gaseous BHCl, name: chlorohydridoboron | PBE0-D3(BJ)//ωB97X-D3(BJ) | adiabatic ionization potential: 7.71 eV
Al3Ru2 (I4/mmm, #139), Ti_Ru | RPBE (remark: not checked against measurements) | relative formation energy of Ti (most stable site = 0) under extreme Ru-rich conditions, at which a native defect forms at no energy cost: 3.48 eV | relative formation energy of Ti (most stable site = 0) under extreme Al-rich conditions, at which a native defect forms at no energy cost: 0.02 eV | defect formation energy relative to the lowest-energy Ti site, with chemical potentials halfway between their extremes: 1.75 eV
Si DB backed by three C atoms near the 4H-SiC(0001)/Al2O3 interface, 0.8 Å into the 4H-SiC from interface 1, the Si face, (0001), of 4H-SiC against Al2O3, total charge +1, reaction: Si-H + H on an anion → bare Si + H2 | r2SCAN + harmonic transition-state theory (remark: one path at one site in one model; only H's modes are counted, with one too many at the saddle; no tunnelling; the same calculation in HSE06 missed its lab check) | hydrogen/deuterium rate ratio of the forward reaction at 125 °C: 2.6 | hydrogen/deuterium rate ratio of the forward reaction at 400 °C: 1.6
Heusler Ga2IrLi | DFT (r2SCAN) (remark: not checked against measurements) | Li s contribution to the projected density of states at the Fermi level: 1 % | Li p contribution to the projected density of states at the Fermi level: 1 % | Ir s contribution to the projected density of states at the Fermi level: 2 % | Ir p contribution to the projected density of states at the Fermi level: 3 % | Ir d-orbital share of the PDOS at EF: 36 % | Ga s contribution to the projected density of states at the Fermi level: 7 %
single-layer AlS with a GaSe-type structure stacked on polar single-layer α-In2Se3, 2×2 on √3×√3 cells, rotated by 30°, the polar layer strained to fit, the polar layer's dipole towards GaSe-type AlS, which lies on its fourfold side | r2SCAN+rVV10 (remark: not checked against measurements) | energy per unit area required to separate the layers: 11.58 meV/Å^2 | vdW gap d_vdW (atomic plane to atomic plane): 3.490 Å | change in electrostatic potential from the vacuum below to the vacuum above: 1.373 V | electron transfer from the polar layer to GaSe-type AlS: -1.18 ×10¹² cm⁻²
a-C:H (36 at.% H, C96H54), one He atom, at one cell's lowest site, centred 2.37 Å from the nearest atom of the undisturbed glass, closest contact He to H 2.40 Å | r2SCAN+rVV10 (remark: not checked against measurements; the glass is a bond-switching model) | solution energy (relative to the free gas, negative if bound): 0.00 eV | solution-energy zero-point correction ΔE_ZPE: 0.03 eV
Cl-loss channel forming WCl2(OH)⁻ in DEA to gaseous WCl3(OH) | ωB97M-V//ωB97X-D3(BJ) (remark: not checked against measurements; a ground state's spin is unsure) | thermochemical threshold Eth(0 K): 2.51 eV
Gd–Si co-doped polar o-phase HfO2 (Pca2_1) with Gd on 6.25% and Si on 3.12% of cation sites, compensated by vacancies on 1.56% of O sites, stress-free, one quasi-random Hf29Gd2SiO63 cell | hybrid DFT (HSE06) (remark: not checked against measurements; 4f levels left out) | computed bandgap (counting any defect levels): 5.67 eV
SiHI–MoSi2(110) adsorption system (tetragonal substrate, molybdenum/silicon surface termination) | optB88-vdW//rev-vdW-DF2 (remark: the same calculation in rev-vdW-DF2 missed its lab check; some starts fell apart, so it may be short-lived) | formation energy relative to SiH4(g), HI(g) and H2(g): -1.96 eV
nickel substituted for silicon at the (011) twin boundary in MnP-structured NiSi, 3.01 solute atoms per nm² | r2SCAN + Landauer transport (remark: this method missed its lab check on pure metals' clean boundaries; the solute hardly binds there; the solute's site lies off the boundary plane; the solute changed the boundary's structure; may not be converged) | additional specific resistance due to the solute: 0.82 fΩ m² | specific resistance: 2.66 fΩ m² | mean reflection coefficient for electrons: 60.0 % | conductance per area from the Landauer formula: 0.2253 ×10¹⁵ S/m²
shandite-type Pb2Pd3Se2, r2SCAN structure | LAK + Boltzmann transport with a constant mean free path (remark: not checked against measurements) | transverse ordinary magnetoresistance Δρ/ρ0 (three-axis mean, B × mean free path = 100 T·nm): 2.8 % | transverse ordinary magnetoresistance Δρ/ρ0 (three-axis mean, B × mean free path = 1000 T·nm): 92 % | three-axis-averaged longitudinal orbital magnetoresistance at Bλ = 100 T·nm: 1.2 % | three-axis-averaged longitudinal orbital magnetoresistance at Bλ = 1000 T·nm: 20 %
amorphous InGaZnO4 of low density (4.75 g/cm³), O atom (bonded to 2 In and 1 Ga; 2.82 Å from the defect) at an O vacancy (charge 0; the missing O was bonded to 2 In and 1 Ga; nearest metals Ga at 1.4 Å, In at 1.7 Å, In at 2.3 Å, Ga at 3.3 Å and Zn at 3.8 Å) | LAK on r2SCAN geometries (remark: such values missed their lab check; a learned potential made the glass) | oxygen-17 quadrupolar coupling C_Q: 4.63 MHz
monoclinic ZrO2, Ir_Zr, with the pure elements as reservoirs | rev-vdW-DF2 with HSE06 band edges (remark: not checked against measurements) | formation energy ΔEf with the Fermi level at the center of the bandgap: 9.96 eV | defect charge state q (EF at midgap): -1 e
BCl2(ads) → BCl(ads) + Cl(ads) on the Mo(111) surface | harmonic transition-state theory on rev-vdW-DF2 (remark: this method missed its lab check on barriers) | log10 kf(200 °C) in s⁻¹: 12.0 | log10 kf(300 °C) in s⁻¹: 12.1 | log10 kf(400 °C) in s⁻¹: 12.2 | log₁₀(k_−1/s⁻¹), reverse step, per site with θ = 1 for each reacting adsorbate, T = 300 °C: -0.3
the aqueous cleavage of the P-O bond of PO(OH)2-OSi(OH)3 (a cluster model of phosphosilicate glass) by HF with H3O⁺, 3 further explicit waters, etchant at 1 mol/L, its parts already together, an alternative to the lowest path found, associative path | PBE0-D3(BJ)/SMD//B3LYP-D4 (remark: this method missed its lab check) | ΔG‡(25 °C, largest rise from reactants or any earlier minimum): 97.1 kJ/mol
Ti(CH3)Cl2(a) → TiCl2(a) + CH3(a) at the Al-terminated Al3Ti(110) surface | harmonic transition-state theory on optB88-vdW//rev-vdW-DF2 (remark: the same calculation in rev-vdW-DF2 missed its lab check on barriers) | log10 kf(200 °C) in s⁻¹: 8.2 | log10 kf(300 °C) in s⁻¹: 9.1 | log10 kf(400 °C) in s⁻¹: 9.8 | log₁₀(k_−1/s⁻¹), reverse step, per site with θ = 1 for each reacting adsorbate, T = 300 °C: 9.5
Ru(0001) with adsorbed CF4 and no other surface species or termination layer, coverage 0.99 per nm², intact | r2SCAN+rVV10 | Bader charge on the adsorbate (net, positive for electron loss): -0.05 e | Δφ upon adsorption: -0.18 eV
H interstitial in an amorphous In-Ga mixed oxide (In:Ga = 1:1 by moles of metal) | HSE06 (relaxed in HSE06) (remark: a learned potential made the glass; not checked against measurements; the RPA puts such levels lower in energy; some of its traps are shallow in r2SCAN, and may ionise in a larger cell) | std. dev. over samples of the +1/-1 transition energy level, most stable site for each charge: 0.20 eV
gaseous IrOCl3, name: trichlorooxoiridium | binary-encounter-Bethe (BEB) theory on Hartree-Fock orbitals with an ωB97M-V threshold (remark: not checked against measurements; Hartree-Fock's electronic state may differ from DFT's) | ionization rate constant Kiz for Maxwellian electrons at Te = 2 eV: 2.3e-16 m³/s | ionization rate constant Kiz for Maxwellian electrons at Te = 3 eV: 2.2e-15 m³/s | ionization rate constant Kiz for Maxwellian electrons at Te = 5 eV: 1.6e-14 m³/s | ionization rate constant Kiz for Maxwellian electrons at Te = 10 eV: 9.1e-14 m³/s
the gas-phase dissociative ionization e⁻ + Co(SiH3) → Co + SiH3⁺ + 2 e⁻ | CCSD(T)//ωB97X-D3(BJ) (remark: not checked against measurements) | thermochemical threshold Eth(0 K): 10.66 eV
pristine (110) facet of W, ordered monolayer of the phosphonic acid C12H27O3P (R-PO(OH)2 → RPO3H* + ½ H2, R = dodecyl) | optB88-vdW on rev-vdW-DF2 geometries (remark: not checked against measurements; a small difference, which magnifies errors) | differential reaction energy per molecule from 3.54 to 4.04 molecules/nm² (negative = favorable): -4.4 eV | differential reaction energy per molecule from 4.04 to 4.72 molecules/nm² (negative = favorable): -5.4 eV
amorphous Ga2O3, O atom (bonded to 3 Ga; 3.88 Å from the defect) at interstitial H (charge -1; as H on metal; nearest metals Ga at 1.6 Å, Ga at 2.5 Å, Ga at 2.6 Å, Ga at 2.8 Å and Ga at 3.7 Å) | DFT (r2SCAN) (remark: not checked against measurements; a learned potential made the glass; usually not the lowest form at this charge; includes a lasting rearrangement of the glass; without the cell's charged background, about 0.2 eV higher per unit of positive charge; with the core hole its sign may differ) | O 1s binding energy shift in the initial-state approximation, relative to the O mean in the pristine film: 0.43 eV | defect-induced initial-state shift in the O 1s binding energy of the same atom: 0.00 eV
amorphous Al2O3 with 7.2 OH per 100 Å² of surface, reaction O-H* + MoO2Cl2 → O-MoO2Cl* + HCl at a full inhibitor layer of butylamine (bound by BuNH2 + OH* → C4H10N* + H2O; 3.6 per nm²), 1.11 nm² cell | optB88-vdW//r2SCAN+rVV10 (remark: not checked against measurements; one patch of a glass that a learned potential made; the slab has a lower form) | reaction energy to the adsorbed products, relative to the separated reactants: -0.45 eV
the reaction Ti(NH2)Cl* → Ti(NH2)* + Cl* on N/Ti-terminated TiN(100) | harmonic transition-state theory on rev-vdW-DF2 (remark: this method missed its lab check on barriers) | log10 kf(200 °C) in s⁻¹: -4.4 | log10 kf(300 °C) in s⁻¹: -1.4 | log10 kf(400 °C) in s⁻¹: 0.7 | log₁₀(k_−1/s⁻¹), reverse step, per site with θ = 1 for each reacting adsorbate, T = 300 °C: 12.3